First-principles data

Pd3W [I4/mmm] (-1% uniaxial strain along [110]) was studied in SCAN, where its electronic DOS in a window of about ±0.2 eV centered on the Fermi energy equals 0.571 states/eV per atom and its mean Fermi velocity ⟨vF⟩ equals 4.464 10⁵ m/s.
Within LDA, GaInAs2O8 [Immm] is found to have a bulk modulus B0 of 210 GPa.
SnSrK2Te4 [I-42m] (-0.75% uniaxial strain along [100]) was studied in HISS+SOC, where its calculated minimum direct energy gap equals 1.878 eV.
foordite (tin niobate) (-3% biaxial strain in the (001) plane) was studied in HSE, where its calculated minimum direct energy gap equals 2.495 eV.
Within SG4, ScCaPO [Pmma] is found to have a volume per atom of 19.3 A^3/atom.
BeHg3S4 [I-42m] (+1% biaxial strain in the (001) plane, other dimensions held) was studied in HLE16, where its calculated minimum direct energy gap equals 1.497 eV.
Within r²SCAN, RhNaSe2 [P-3m1] is found to have an effective mass of electrons of 0.31 mₑ.
Ge3Ga3Sb3SeS2 [P31m] (-2% uniaxial strain along [11-20]) was studied in r²SCAN+D3(BJ), where its lowest optical phonon frequency at Γ (imaginary shown as negative) equals 55.59 cm⁻¹.
Al3InSb4 [I-42m] (+2% biaxial strain in the (100) plane, other dimensions held) was studied in DD-r²SCANH, where its calculated band gap equals 1.46 eV.
CdBaO2 [P3121] was studied in r²SCAN, where its mass per unit volume equals 5.967 g/cc, its nearest-neighbor distance averaged over all atoms equals 2.254 Å, its lattice constant a equals 6.150 Å, its c equals 7.181 Å and its ⟨d⟩ from the Ba site to its 4 NNs equals 2.619 Å.
Within GGA-PBEsol, rock-salt SnTe [Fm-3m] (+2% uniaxial strain along [110]) is found to have an elastic strain energy of 1.975 meV atom⁻¹ and an axial stress under uniaxial loading (tensile positive) of 1.102 GPa.
Within PBEsol+D3(BJ), F (fluorine) [Cmce] (remark: doubtful: it relaxed to a cell whose proportions differ from the given one's by over 8%; without LO-TO splitting) is found to have a highest Γ-point phonon frequency of 934 cm⁻¹.
Cr3Sr2As2O2 [I-4m2] was studied in mBEEF, where its volume per atom equals 17.2 A^3/atom.
TiPbAg2S2Se2 [C2] was studied in GGA-PBEsol, where its formation energy per atom equals -0.53 eV per atom.
IrNbSi [F-43m] was studied in LDA, where its direction-averaged hole mass mh (harmonic mean) equals 0.359 mₑ, its G_VRH equals 88.70 GPa, its VRH Young's modulus equals 235.5 GPa, its second-order elastic constant C11 equals 316.0 GPa and its second-order elastic constant C12 equals 182.9 GPa.
half-Heusler BiRhHf was studied in LDA (VWN) (remark: doubtful: the gap is so narrow that the bands may be crossed or inverted), where its calculated band gap equals 0.11 eV.